Simulation summary

The reaction O-H* + O-In(NMe2)2* → (O)2In(NMe2)* + HNMe2 (later ligand exchange; following O-H* + In(NMe2)3 → O-In(NMe2)2* + HNMe2; the grafted In is bonded to two O of the surface) on hydroxylated bixbyite In2O3(111), with 3.4 bridging OH per nm² (1.78 nm² cell) was studied in r2SCAN+rVV10 (remark: not checked against measurements), where its reaction energy to separated products at the most favorable site found equals 1.60 eV and its ΔE(ads. products), pre-desorption reaction energy equals 0.00 eV.
Within RPBE on r2SCAN geometries, interstitial Na (Na_i) diffusion in molybdenum phosphide (MoP) (P-6m2) (remark: not checked against measurements) is found to have a migration barrier in all three dimensions of 0.72 eV and a formation energy of the highest transition state for Na migration, referenced to bulk Na of 8.35 eV.
A C atom (in C8H22N2Si; bonded to 3 C and N; C-C 1.52 to 1.53 Å, C-N 1.54 Å) of reacted SiH2(NHtBu)2 (turned into C8H23N2Si (with H from the slab, on Ru)) on Ru(0001), with a full layer of H in fcc hollows (coverage 0.63 per nm²) was studied in r2SCAN+rVV10 (remark: other products may be lower), where its Δz above the uppermost heavy atom of the adsorbate-free surface equals 4.2 angstrom.
Within rev-vdW-DF2, an ordered monolayer of C6H6O (R-OH → RO* + H*, R = phenyl, H* on a surface anion) on adsorbate-free α-Al2O3(1-102) (molecular coverage 4.11 nm⁻², 2 per periodic cell) (remark: not checked against measurements) is found to have an energy of reaction per attached molecule starting from the unfunctionalised substrate and the gas (negative if downhill) of -2.10 eV and a ΔE_rxn per unit area (vs uncoated surface + gas, negative if exothermic) of -8.6 eV/nm².
A Pt-on-Zr substitution (Pt_Zr) in ordered Hf0.5Zr0.5O2 (P-1) (ordered compound, μi set to the pure elements) was studied in r2SCAN with HSE06 band edges (remark: not checked against measurements), where its formation energy with the Fermi level at midgap equals 10.52 eV and its ground-state defect charge for EF − EV = Eg/2 equals 0.00 e.
Within DFT-r2SCAN, vacancy-mediated migration of Zr in rhodium silicide (RhSi) (Pnma) (Rh-substitutional, in a pair with V_Rh, axes chosen so that c > a > b) (remark: not checked against measurements; may not be converged with the cell's size; the host rearranges differently round the pair and the lone vacancy) is found to have an impurity–vacancy binding energy (positive if attractive) of 0.44 eV.
the first intermediate in the aqueous cleavage of the Si-Ge bond of Si(OH)3-Ge(GeH3)3 (a cluster model of SiGe) by water (3 further explicit waters, in pure water, associative path; at this point: adduct) was studied in ωB97M-V/SMD//B3LYP-D4, where its Si–Ge(leaving group) Wiberg bond index equals 0.82, its IAO-derived charge of the silicon center equals 1.59 e and its leaving-germanium IAO charge equals -0.24 e.
A Cr-on-Ge substitution (Cr_Ge) in rutile germanium dioxide (charge -1, spin 3/2, about D2h symmetry, nucleus: Ge with 6 O at 1.84 to 1.92 Å, 2.86 Å from the atom with the most spin, mean of 2 alike) was studied in r2SCAN on HSE06 geometries (remark: the isotropic part lacks core polarization), where its isotropic ⁷³Ge hyperfine constant equals -8.35 MHz and its ⁷³Ge axial hyperfine parameter b (defined by A∥ = a + 2b) equals -0.16 MHz.
Within DFT-r2SCAN, a Ni-on-C substitution (Ni_C) in zirconium carbide (ZrC) (Fm-3m) (remark: not checked against measurements) is found to have a defect formation energy of dissolved Ni, carbon chemical potential from diamond, Ni from its bulk of 3.22 eV.
A pair made of a Si-on-Zr substitution and a Si-on-Zr substitution (Si_Zr–Si_Zr) in monoclinic zirconia (P21/c) (charge 0, C1 symmetry, local vibrational mode: the highest of 3) was studied in DFT-r2SCAN (remark: its lab check passed, but had no case like this), where its vibrational isotope shift Δν in the harmonic approximation with both Si atoms of the complex changed from ²⁸Si to ³⁰Si equals -12.8 cm-1.
Within DFT-r2SCAN, an O atom (bonded to 3 In; 2.56 Å from the defect) at an O vacancy with one H 4.3 Å away (charge -1; as H on metal; the missing O was bonded to 2 In and 1 Ga; the metals nearest to the vacant site are In at 1.8 Å, In at 2.0 Å, In at 2.2 Å, In at 2.3 Å and In at 3.8 Å) in amorphous In-Ga oxide (In:Ga = 2:1) (remark: not checked against measurements; a learned potential made the glass; it may ionize in a larger cell; metals trap two of the electrons, and in HSE06 such forms are almost never as stable as charge +1; without the cell's charged background, about 0.2 eV higher per unit of positive charge; with the core hole its sign may differ) is found to have an initial-state ΔBE(O 1s) vs. the O mean in the defect-free film of 0.01 eV and an initial-state chemical shift of the O 1s XPS binding energy from the same atom's defect-free value of 0.10 eV.
An O atom (bonded to 3 In; to 3 In and 1 Zn without the defect; 2.70 Å from the defect) at interstitial H (charge -1; as H on metal; nearest metals Zn at 1.6 Å, In at 2.4 Å, Ga at 2.9 Å, In at 3.0 Å and In at 3.0 Å) in a-InGaZnO (In:Ga:Zn = 4:1:1) was studied in HSE06 on r2SCAN geometries (remark: such values missed their lab check; a learned potential made the glass; usually not the lowest form at this charge), where its ¹⁷O QCC (C_Q) equals 3.96 MHz.